DFT results

| compound | space group | case | functional | result |
|---|---|---|---|---|
| ordered Ge$_{1.25}$Si$_{0.75}$C | Pm | Ga incorporated on the Ge sublattice (Ga$_{Ge}$) (site 2 of 5), Ga doping level: 20% | DFT-PBE | lattice constant a 6.201 Å; lattice constant b 3.365 Å; lattice constant c 8.653 Å |
| NbSn2S4Se2 | P3m1 | As substituting for Se (next to 3 Sn), 1 in 8 | PBE+D3(BJ) | lattice constant a 3.592 Å; lattice constant c 17.67 Å; mean distance from the doped site to its 3 nearest neighbours 2.696 Å; change in volume per atom -0.316 % |
| MoSi$_4$C$_5$ | P3m1 | N incorporated on the C sublattice (N$_{C}$) (site 5 of 5), N doping level: 20% | DFT (r2SCAN) | lattice constant a 3.047 Å; lattice constant c 13.20 Å; mean distance from the doped site to its 4 nearest neighbours 2.024 Å; change in volume per atom -2.369 % |
| Zr2CN | P4/mmm | Hf substituting for Zr (next to 5 C and 1 N), 8.33% Hf | DFT (r2SCAN) | lattice constant a 3.282 Å; lattice constant c 13.97 Å; mean distance from the doped site to its 6 nearest neighbours 2.320 Å; change in volume per atom -0.451 % |
| InAl3C3 | P-6m2 | Sn substituting for In, 1 in 4 | DFT-PBEsol | lattice constant a 3.401 Å; lattice constant c 9.434 Å; mean distance from the doped site to its 2 nearest neighbours 2.081 Å; change in volume per atom -0.159 % |
| Ta4As3P | C2 | Ge substituting for P, 25% Ge | DFT (r2SCAN) | lattice constant a 4.844 Å; lattice constant b 11.64 Å; lattice constant c 4.841 Å; mean distance from the doped site to its 6 nearest neighbours 2.631 Å; change in volume per atom 0.683 % |
| spinel Co$_3$S$_4$ | - | Te incorporated on the S sublattice (Te$_{S}$), Te doping level: 6.25% | DFT-PBE | lattice constant a 9.360 Å; mean distance from the doped site to its 4 nearest neighbours 2.477 Å; change in volume per atom 2.354 % |
| Ta$_7$ZrC$_8$ | P2/m | N incorporated on the C sublattice (N$_{C}$) (site 1 of 4), N doping level: 6.25% | DFT (r2SCAN) | lattice constant a 5.507 Å; lattice constant b 3.172 Å; lattice constant c 10.53 Å; mean distance from the doped site to its 6 nearest neighbours 2.292 Å; change in volume per atom -0.253 % |
| Al$_3$Mg$_5$ | C2 | Cd incorporated on the Mg sublattice (Cd$_{Mg}$) (site 3 of 3), Cd doping level: 10% | DFT (LDA) | lattice constant a 6.039 Å; lattice constant b 8.582 Å; lattice constant c 6.659 Å; mean distance from the doped site to its 12 nearest neighbours 3.006 Å; change in volume per atom -0.695 % |
| GaB$_2$As$_3$ | P3m1 | Si incorporated on the Ga sublattice (Si$_{Ga}$) (site 2 of 2), Si doping level: 16.7% | DFT (r2SCAN) | lattice constant a 3.557 Å; lattice constant c 18.04 Å; mean distance from the doped site to its 4 nearest neighbours 2.320 Å; change in volume per atom -0.172 % |
| Hf3ZrC2N2 | Pmm2 | - | DFT (r2SCAN) | lattice constant a 3.250 Å; lattice constant b 4.580 Å; lattice constant c 6.522 Å |
| WMo2Si6 | C222 | Al substituting for Si (next to 2 Mo, 5 Si and 3 W), 4.17% Al | DFT-PBE | lattice constant a 4.633 Å; lattice constant b 8.017 Å; lattice constant c 6.603 Å; mean distance from the doped site to its 10 nearest neighbours 2.648 Å; change in volume per atom 0.441 % |